Simulation summary

## Ba3SnS4 (Pmm2, No. 25)
r2SCAN+SOC results
energy of formation: -1.93 eV/atom

## GaInS2 (R3m, No. 160)
PET-OMat-S (machine-learned potential) results
energy of formation: -0.43 eV/atom

## TiPt4Al (Cmmm, No. 65)
r2SCAN results
energy of formation: -0.87 eV/atom

## Mg3PtZn2 (P4/mmm, No. 123)
r2SCAN+SOC results
energy of formation: -0.35 eV/atom

## LuInSe2 (R-3m, No. 166)
LDA results
remark: doubtful: it includes the strain energy of another functional's geometry
energy of formation: -1.22 eV/atom

## BaCdGe (P6_3/mmc, No. 194)
HSE06 results
remark: doubtful: it includes the strain energy of another functional's geometry
energy of formation: -0.53 eV/atom

## W5TaN6 (P3m1, No. 156)
rMS-RPBEl results
energy of formation: 0.08 eV/atom

## InGa5As6 (R3, No. 146)
MS-PBEl results
energy of formation: -0.31 eV/atom